CH₃O adsorbed on ethylbenzene-precovered Ru(0001) (1.3 PhEt/nm²), 1.59 nm² cell, PhEt: ethylbenzene by optB88-vdW//rev-vdW-DF2 (remark: the same calculation in rev-vdW-DF2 missed its lab check on clean surfaces) -> formation energy (against CH4(g), H2O(g) and H2(g)) 0.42 eV